DFT results

compound; symmetry; case; method; quadrupole coupling eQVzz/h of ²⁷Al [MHz]; net spin on the atom (in its Voronoi cell) [electrons]
wurtzite AlN; P63mc; Ti on Al's site next to Y on Al's site, charge -1, spin 1, about Cs symmetry, nucleus: Al with 4 N at 1.89 to 1.92 Å, 2.85 Å from the atom with the most spin; DD-PBE0 on HSE06 geometries; -1.57; 0.033